{"compound": "bare CoSi2(111) slab whose topmost trilayer is Si–Co–Si", "system": "surface Co atom (bonded to 7 Si, and to Zr of the adsorbate; 0.6 Å below the adsorbate-free surface's top heavy atom; one of 3 alike) beside reacted ZrCl4 (split into Cl3Zr (on Co and Si) and Cl (on Co and Si)), at a coverage of 0.91/nm²", "method": "r2SCAN ΔSCF on r2SCAN+rVV10 geometries", "remark": "its lab check passed, but had no case like this; its calibration, in a metal, may not carry over; other products may be lower", "core-level Co 2p3/2 binding energy (from the Fermi level, calibrated to one measured line) [eV]": 778.41}
{"compound": "bare Co(0001)", "system": "surface Co atom (bonded to 9 Co, and to Cl and Hf of the adsorbate; 0.1 Å above the adsorbate-free surface's top heavy atom) beside the adsorbed product of the step HfCl4 → HfCl3* + Cl*, coverage 1.19 per nm²", "method": "r2SCAN ΔSCF on r2SCAN+rVV10 geometries", "remark": "its lab check passed, but had no case like this; its calibration, in a metal, may not carry over; the product may have lower forms; about the mean of a spin-split line", "core-level Co 2p3/2 binding energy (from the Fermi level, calibrated to one measured line) [eV]": 778.32}